Calculated properties

Ba₂OSe [P3m1], using the Ba₂OTe cell parameters by PBE -> mean nearest-neighbour distance 2.833 Å, average of the 4 shortest interatomic distances from the Se site 3.181 Å
In₅AlP₆ [P-4m2] by PET-MAD-S 1.6 (machine-learned potential) -> wavenumber of the lowest-lying optical phonon at the Brillouin zone centre (negative if imaginary) 49.21 cm⁻¹
ordered GaP₀.₅As₀.₅ [Pm] by GFN1-xTB (tight binding) -> V/N 23.2 Å3/atom
PbSi₅N₈ [Pm] by GLLB-SC (remark: doubtful) -> directional harmonic mean hole mass ⟨1/m_h*⟩⁻¹ 2.204 m0
La₂AuAgAl₆ [P4mm], -2% uniaxial deformation along [010] by PBEsol -> average DOS within approximately ±0.2 eV of the Fermi level 0.257 states/eV per atom, E(ε) − E(0) 3.134 meV/atom, tension-positive uniaxial stress -2.529 GPa
VHI [P6₃/mmc] by LDA (remark: doubtful: it includes the strain energy of another functional's geometry) -> ΔE_f 0.16 eV atom⁻¹
titania [P6₂22], [1-100]–[11-20] shear strain: +1.5% by GFN1-xTB (tight binding) -> E(ε) − E(0) 0.229 meV/atom, shearing stress 0.286 GPa
strontium sulphide [Fm-3m], using the SrSe cell parameters by PET-MAD-S 1.6+D3(BJ) (machine-learned potential) -> arithmetic mean of the Voigt and Reuss shear moduli 29.25 GPa, modulus of elasticity (Hill average) 69.04 GPa, elastic stiffness constant C11 75.30 GPa, elastic stiffness constant C12 16.27 GPa, elastic stiffness constant C44 29.08 GPa, Poisson's ratio from the Hill-averaged bulk and shear moduli 0.180
1T-tin(IV) selenide by PBEsol0 -> calculated energy gap 1.51 eV; vs experiment: band gap = 1.02 eV
B2 MgTl, under biaxial strain of +1.5% in the (001) plane, other dimensions fixed by PBEsol -> wavenumber of the lowest-lying optical phonon at the Brillouin zone centre (negative if imaginary) 139.5 cm⁻¹
Tl₅Sb₄Bi [Cm] by r²SCAN+rVV10 (remark: doubtful: it includes the strain energy of another functional's geometry) -> ΔE_f 0.15 eV atom⁻¹
2H-zinc(II) selenide, P = 2 GPa by HSE06@PBE -> calculated energy gap 2.48 eV; vs experiment: ZnSe (hexagonal, P63mc) at ambient pressure: band gap = 2.79 eV
ScSbSeTe₂, freestanding sheet, +2.4% in-plane biaxial strain by optB88-vdW -> E(ε) − E(0) 8.865 meV/atom, mean in-plane 2D stress (positive = tensile) 1.906 N/m
MoWS4 [P-6m2] by PBE (remark: doubtful: it includes the strain energy of another functional's geometry) -> ΔE_f -0.89 eV atom⁻¹
ordered MnS₀.₅Se₀.₅ [R-3m], (0001) plane strained biaxially by +4.5% by PBEsol (remark: without LO-TO splitting) -> top zone-centre optical mode 232 cm⁻¹
Ir₂PtRuSi₄ [Pm] by SevenNet-l3i5 (machine-learned potential) -> ΔE_f -0.67 eV atom⁻¹
GST124 [R-3m], +2% uniaxial deformation along [1-100] by SevenNet-l3i5 (machine-learned potential) -> E(ε) − E(0) 0.345 meV/atom, tension-positive uniaxial stress 0.247 GPa
Mg₁₀AlBi [C2] by vdW-DF-C09 -> ΔE_f -0.02 eV atom⁻¹
ZrHfPtSe6 [R3] by rev-vdW-DF2 -> electron effective mass m* 0.62 m0
titanium orthosilicate [P2] by PBEsol (remark: doubtful) -> electron effective mass m* 5.16 m0
Sr2ZrTiO6 [Fm-3m] by PBE -> directional harmonic mean hole mass ⟨1/m_h*⟩⁻¹ 1.227 m0
ZrNb2N3 [I4/mmm] by LDA (remark: doubtful: it includes the strain energy of another functional's geometry) -> ΔE_f -1.65 eV atom⁻¹
ordered In₀.₅GaAl₀.₅Se₃ [R3], (0001) plane strained biaxially by -0.8% by PBEsol (remark: doubtful) -> average DOS within approximately ±0.2 eV of the Fermi level 0.012 states/eV per atom
CaF2-type cobalt disilicide by r²SCAN+rVV10 -> average DOS within approximately ±0.2 eV of the Fermi level 0.319 states/eV per atom, Fermi-surface average of v_F 7.931 10⁵ m/s